First-principles data

Task: estimate the PBEsol result for trigonal Hf2TiN3 (space group P-3m1) (ε_biax = -3% in the (0001) plane).
Answer: density of states within about 0.2 eV of the Fermi level 0.322 states/eV per atom, energy relative to the unstrained cell 30.65 meV/atom and mean in-plane stress, positive in tension -15.70 GPa

Q: What does rev-vdW-DF2 give for hexagonal Hf6NiSb2 (space group P-62m)?
A: The density of states within about 0.2 eV of the Fermi level is 0.592 states/eV per atom.

Task: estimate the WC result for trigonal Ni2AgInBi (space group P3m1).
Answer: density of states within about 0.2 eV of the Fermi level 0.359 states/eV per atom

Task: estimate the PBEsol result for TaWN2 (space group P-6m2).
Answer: density of states within about 0.2 eV of the Fermi level 0.395 states/eV per atom and mean Fermi velocity 5.825 10⁵ m/s

Q: What does PBE give for rhombohedral VWC2 (space group R-3m) (at the lattice parameters of TaWC2)?
A: The density of states within about 0.2 eV of the Fermi level is 0.615 states/eV per atom and the mean Fermi velocity is 4.953 10⁵ m/s.

Q: What does LDA give for tetragonal Li5MoNAs2 (space group P4/mmm)?
A: The density of states within about 0.2 eV of the Fermi level is 0.363 states/eV per atom.

Q: What does PBEsol give for HgSnSTe (space group P4/mmm) (at 1.5 GPa)?
A: The density of states within about 0.2 eV of the Fermi level is 0.372 states/eV per atom.

Q: What does PW91 give for D022 TaAl3 (space group I4/mmm)?
A: The density of states within about 0.2 eV of the Fermi level is 0.159 states/eV per atom and the mean Fermi velocity is 3.355 10⁵ m/s.

Task: estimate the WC result for orthorhombic MoVC2 (space group Pmma) (ε_biax = +1.5% in the (010) plane).
Answer: density of states within about 0.2 eV of the Fermi level 0.623 states/eV per atom

Task: estimate the LDA (VWN) result for beta-CoAl (at the lattice parameters of CoFe).
Answer: density of states within about 0.2 eV of the Fermi level 0.471 states/eV per atom, mean Fermi velocity 3.226 10⁵ m/s and largest spin moment on one atom 0.000 μB

Q: What does PBE give for tetragonal HfCoGa5 (space group P4/mmm) (ε_biax = -0.5% in the (001) plane)?
A: The density of states within about 0.2 eV of the Fermi level is 0.374 states/eV per atom, the energy relative to the unstrained cell is 0.542 meV/atom and the mean in-plane stress, positive in tension is -0.969 GPa.

Q: What does r²SCAN give for trigonal Ti3Se4Te2 (space group P-3m1) (at the lattice parameters of Ti3S4Te2)?
A: The density of states within about 0.2 eV of the Fermi level is 0.354 states/eV per atom.

Q: What does r²SCAN give for TiCoNiSi6 (space group P3m1)?
A: The density of states within about 0.2 eV of the Fermi level is 0.226 states/eV per atom.

Q: What does PBEsol give for rhombohedral Hf4WC5 (space group R-3m) (under uniaxial strain of +0.8% in the [0001] direction)?
A: The density of states within about 0.2 eV of the Fermi level is 0.200 states/eV per atom, the energy relative to the unstrained cell is 1.004 meV/atom and the uniaxial stress, positive in tension is 3.606 GPa.

Q: What does PBEsol give for tetragonal TiNbCo6 (space group P4/mmm)?
A: The density of states within about 0.2 eV of the Fermi level is 1.103 states/eV per atom.

Q: What does LDA give for LaHg2 (space group P6/mmm)?
A: The density of states within about 0.2 eV of the Fermi level is 0.762 states/eV per atom and the mean Fermi velocity is 5.070 10⁵ m/s.

Task: estimate the LDA result for Zn2Sb2O5 (space group P-3m1) (on the lattice of Cd2Sb2O5) (remark: doubtful).
Answer: density of states within about 0.2 eV of the Fermi level 0.052 states/eV per atom

Q: What does LDA give for cubic NiAg (space group Pm-3m) (remark: doubtful)?
A: The density of states within about 0.2 eV of the Fermi level is 1.200 states/eV per atom and the spin polarisation near the Fermi level is -40.55 %.

Task: estimate the PBEsol result for L12 LaPd3 (space group Pm-3m).
Answer: density of states within about 0.2 eV of the Fermi level 0.238 states/eV per atom, mean Fermi velocity 7.483 10⁵ m/s, shear modulus (Hill average) 53.73 GPa, Young's modulus (Hill average) 141.6 GPa, elastic constant C11 193.5 GPa and elastic constant C12 97.62 GPa

Task: estimate the PBEsol result for rhombohedral TaGe2Sb (space group R3m) (ε_biax = +1% in the (0001) plane).
Answer: density of states within about 0.2 eV of the Fermi level 0.536 states/eV per atom, mean Fermi velocity 3.815 10⁵ m/s, energy relative to the unstrained cell 1.333 meV/atom and mean in-plane stress, positive in tension 1.233 GPa

Q: What does r²SCAN give for C15 SrPd2?
A: The density of states within about 0.2 eV of the Fermi level is 0.373 states/eV per atom.

Q: What does rSCAN give for hcp Ag (space group P63/mmc) (starting from hexagonal close packing)?
A: The density of states within about 0.2 eV of the Fermi level is 0.266 states/eV per atom and the mean Fermi velocity is 14.37 10⁵ m/s.

Q: What does SCAN give for trigonal Hf3Se4Te2 (space group P-3m1)?
A: The density of states within about 0.2 eV of the Fermi level is 0.135 states/eV per atom.

Task: estimate the WC result for hexagonal W2CO (space group P-6m2).
Answer: density of states within about 0.2 eV of the Fermi level 0.507 states/eV per atom and mean Fermi velocity 5.326 10⁵ m/s